First-principles data

* bare (010) surface of β-Ga$_2$O$_3$, etch step PF3(g) → F (on 2 Ga) + PF2 (on 1 Ga and 1 O), with the surface's Ga-O parted (PF3 breaking its P-F bond), supercell cross-section 1.37 nm²: r2SCAN+rVV10 (remark: the saddle covers only a later part of the step; the surface is metastable, as it has a lower form) transition-state ZPVE relative to that of the separated reactants 0.06 eV
* MgZn3Se4 (P-43m), Ba on Zn's site, an ordered alloy: r2SCAN with HSE06 band edges + a polaron self-interaction correction (remark: may be too deep; the host's gap may be too narrow) (+1/0) defect level above the top of the valence band 0.25 eV, (+1/0) defect level below the bottom of the conduction band 2.39 eV
* AlH(CH3)2 adsorbed on Al/Sc-terminated Al3Sc(111) precovered with 8.6 Cl per nm², 1.16 nm² cell: rev-vdW-DF2 (remark: this method missed its lab check on clean surfaces) energy of adsorption (negative = exothermic) -1.29 eV
* reaction TiO(CH3CH(CH3)O)2* → Ti(CH3CH(CH3)O)2* + O* on N/Ti-terminated TiN(100): rev-vdW-DF2 (remark: this method missed its lab check) activation energy from the adsorbed reactant 2.62 eV
* Mn-doped (21$\bar{3}$1) twin boundary in hcp Ru, replacing Ru, 1.07 solute atoms per nm²: PBEsol + Landauer transport (remark: the same calculation in r2SCAN missed its lab check on pure metals' clean boundaries; what a magnetic solute adds depends strongly on the functional; may not be converged) spin-up resistance-area product 1.55 fΩ m², spin-down RA product 1.59 fΩ m²
* β-carborundum, complex formed by a silicon vacancy and substitutional nitrogen on the carbon site, most stable geometry for each charge state: DFT-r2SCAN (remark: the spin is unsure; not checked against measurements) lowest principal elastic dipole moment at charge +1 and E$_F$ = E$_v$ (positive sign: defect expands the lattice) -4.6 eV, intermediate principal value of the elastic dipole tensor (positive = expansive) for charge state +1, Fermi level at the VBM -2.2 eV, elastic dipole tensor, max. principal value (q = +1, E$_F$ at VBM, > 0 for expansion) 8.7 eV
* amorphous oxide of Ga and Zn in the atomic ratio 1:1, O atom (bonded to 2 Ga and 2 Zn; to 2 Ga and 1 Zn without the defect; 2.93 Å from the defect) at interstitial H (charge -1; as a hydroxyl; nearest metals Zn at 2.4 Å, Ga at 2.5 Å, Ga at 2.6 Å, Zn at 2.7 Å and Ga at 3.0 Å): DFT-r2SCAN (remark: such values missed their lab check; a learned potential made the glass; metals trap two of the electrons; includes a lasting rearrangement of the glass) ¹⁷O quadrupolar coupling constant C_Q 2.49 MHz, η$_Q$ 0.56
* amorphous indium gallium zinc oxide with an atomic ratio of In:Ga:Zn = 1:3:6, O atom (neighbours Ga at 1.82 Å (which has 4 O), Ga at 1.85 Å (4 O), Zn at 2.16 Å (3 O); 2.55 Å from the defect) at an O vacancy holding one H (charge -1; as H on metal; the missing O was bonded to 4 Zn; nearest metals Zn at 1.6 Å, Zn at 1.8 Å, Zn at 1.8 Å, Zn at 2.3 Å and Zn at 3.1 Å): HSE06 ΔSCF on r2SCAN geometries (remark: not checked against measurements; a learned potential made the glass; metals trap two of the electrons, and in HSE06 such forms are almost never as stable as charge +1; without the cell's charged background, about 0.2 eV higher per unit of positive charge) E$_B$(O 1s) − ⟨E$_B$(O 1s, defect-free film)⟩ 0.08 eV
* interstitial H in a non-crystalline In-Mg-Zn mixed oxide (In:Mg:Zn = 3:1:2 by moles of metal), n = 12 electron-trap sites, E$_F$ = E$_{CBM}$: HISS (remark: a learned potential made the glass; not checked against measurements) percentage of sites whose stable charge state is +1 100 %
* zinc-blende GaP (F-43m), O on P's site next to Zn on Ga's site, charge 0, atom: Zn with 3 P at 2.29 Å, part of the defect: HSE06 ΔSCF on r2SCAN geometries (remark: such values missed their lab check, which had only other elements; one k-point can split like atoms by about 0.3 eV) Zn 2p core-level shift with respect to Zn_Ga in the -1 charge state 0.95 eV
* α-cristobalite SiO2(101) with 4.9 NH2 per nm², band of the Si-N stretch of NH bonded to Hf and Si (one mode per cell) at the reacting site after the step N-H* + Hf(NEtMe)4 → N-Hf(NEtMe)3* + HNEtMe, 1.6 nm² cell: DFT-PBEsol (remark: not checked against measurements; one of several forms of this termination; the product may have lower forms; rough, from few k-points) integrated IR absorption intensity per cell, summed over both in-plane polarisations 89 km/mol
* monoclinic hafnium(IV) oxide (P2$_1$/c), complex formed by a nitrogen interstitial defect and substitutional niobium on the hafnium site, charge +1, spin 1/2, about C1 symmetry, nucleus: Hf with 6 O at 2.03 to 2.24 Å and 1 N at 2.21 Å, 2.21 Å from the atom with the most spin: DFT-HSE06 (remark: hardly checked against measurements for such a metal; this charge is never the stable one; the isotropic part lacks core polarization) isotropic hyperfine coupling constant of ¹⁷⁷Hf 7.47 MHz, dipolar ¹⁷⁷Hf hyperfine coupling constant T (A∥ = a$_{iso}$ + 2T) 1.44 MHz
* amorphous In-Ga oxide (In:Ga = 2:1), O atom (bonded to 3 In and 1 Ga; 3.21 Å from the defect) at interstitial H (charge +1; as a hydroxyl; nearest metals In at 2.5 Å, In at 2.6 Å, In at 2.8 Å, Ga at 2.8 Å and In at 3.1 Å): LAK on r2SCAN geometries (remark: such values missed their lab check; a learned potential made the glass) ¹⁷O quadrupolar coupling constant C_Q 1.87 MHz
* ordered Hf$_{0.5}$Zr$_{0.5}$O$_2$ (Pc), complex formed by substitutional nitrogen on the oxygen site and substitutional aluminum on the zirconium site, polar orthorhombic phase, Hf and Zr in alternate (001) planes, charge -1, spin 1/2, on the O site with 1 Hf and 2 Zr at a mean 2.11 Å, about C1 symmetry, nucleus: O with 2 Hf at 2.05 to 2.12 Å and 1 Zr at 2.16 Å, 2.88 Å from the atom with the most spin: DFT-HSE06 smallest-magnitude principal value of the ¹⁷O hyperfine tensor -4.25 MHz, principal component of A(¹⁷O) with the second-largest magnitude -4.34 MHz, largest-magnitude principal value of the ¹⁷O hyperfine tensor -14.2 MHz, core-polarization contribution to the ¹⁷O isotropic hyperfine coupling constant 2.48 MHz
* wurtzite aluminium nitride, complex formed by an aluminum vacancy and substitutional yttrium on the aluminum site, charge -2, spin 1/2, about Cs symmetry, nucleus: Al with 5 N at 1.86 to 2.23 Å, 1.86 Å from the atom with the most spin: DFT-HSE06 (remark: the isotropic part lacks core polarization) isotropic component of the aluminum-27 hyperfine interaction -32.3 MHz, b(²⁷Al) = (A$_∥$ − A$_{iso}$)/2 0.80 MHz
* reduction [WOCl$_2$(OH)$_2$(H$_2$O)]⁻ + e⁻ → [WCl$_2$(OH)$_4$]²⁻ in water: ωB97M-V/SMD//B3LYP-D4 with no outer waters and a literature proton hydration energy (remark: this method missed its lab check; the method's mean absolute error on like measurements is 0.49 V) E° vs SHE -1.10 V